* AlN in P6₃mc, Sc substituting for Al at a mixed (a+c) threading dislocation, b = 1/3⟨11-23⟩, line direction [0001], slip plane (11̄00), lowest-energy core found, one defect every 10.0 Å along the line: r²SCAN distance from Sc to its nearest atom (at the core, charge 0) 2.10 Å, Löwdin charge of Sc (at the core, charge 0) 1.26 e, distance of its best site from the core's centre (charge 0) 3.8 Å, excess Voronoi volume of its best site in the clean core (charge 0) 15.1 %